1. Al2NP [R3m], 7.5 GPa: r2SCAN (remark: without LO-TO splitting) highest-frequency Γ mode without LO–TO splitting 699 cm⁻¹
2. GaBaSiF [P4/nmm], in the BaAlSiF lattice: HSE06 (remark: doubtful: a control may not isolate what it is meant to, or may not be quite as described; without LO-TO splitting) highest-frequency Γ mode without LO–TO splitting 314 cm⁻¹